Computed values

Formula & Symmetry & Case & Method & Remark & Result \\
\hline
PbBi2ZrO6 & R3 & - & LDA & doubtful & electron effective mass m* 0.82 m_e \\
ZnCr$_2$O$_4$ (zinc chromite) & I4$_1$/amd & +2.25% biaxial strain in the (001) plane, other dimensions held & PBEsol & - & calculated minimum direct energy gap 1.152 eV \\